DFT results

| formula | case | method | remark | highest harmonic vibrational frequency of the defect atoms (host fixed) [cm^-1] | net atomic charge of that O from Bader analysis [e] |
|---|---|---|---|---|---|
| interstitial O in non-crystalline InGaZnO4 | charge -2, as an oxide ion, with O bonded to Ga at 1.87 Å, In at 2.11 Å, In at 2.11 Å | r2SCAN | a learned potential made the glass | 617 | -1.29 |